{"formula": "α-cristobalite SiO2(101) with a single-silanol density of 4.9 nm⁻²", "case": "band of the Si-O stretch of OH bonded to Si (mixed with the motion of the slab's own bonds; bend of OH bonded to Si; the higher in wavenumber of 2 such; 6 modes per cell) at the reacting site before the step O-MoOCl3* + NH3 → O-MoOCl2(NH2)* + HCl (earlier: MoOCl4 binds at O-H and loses Cl as HCl), 1.6 nm² per periodic cell", "xc": "r2SCAN+rVV10", "remark": "not checked against measurements", "IIR per cell (E ⊥ surface) [km/mol]": 750}